Crystal  Case  Functional  Remark  Initial-state ΔBE(Zn 1s) vs. the Zn mean in the defect-free film [eV]  Initial-state Zn 1s core-level binding energy shift relative to the same atom in the defect-free structure [eV]
a-InGaZnO₄ (cooling rate 270 K/ps)  Zn atom (neighbours O at 1.93, 1.96, 2.17 and 2.38 Å; H at 1.66 Å; nearest metal In at 2.65 Å; 1.66 Å from the defect) at an O vacancy holding one H (charge -1; as H on metal; the missing O was bonded to 1 In, 1 Ga and 1 Zn; nearest metals Zn at 1.6 Å, In at 2.0 Å, Ga at 2.5 Å, Zn at 3.1 Å and Zn at 3.5 Å)  r2SCAN meta-GGA  not checked against measurements; a learned potential made the glass; it may ionize in a larger cell; metals trap two of the electrons, and in HSE06 such forms are almost never as stable as charge +1; includes a lasting rearrangement of the glass; without the cell's charged background, about 0.2 eV higher per unit of positive charge; with the core hole its sign may differ  0.65  0.88